First-principles data

Calculations on ordered Mg0.5Cd0.5GeO2 (R3m) with DFT (PBEsol) yield a formation enthalpy of -1.34 eV per atom.
Calculations on AgBiCu3In (P-6m2) with DFT (PBE) yield a formation enthalpy of 0.26 eV per atom.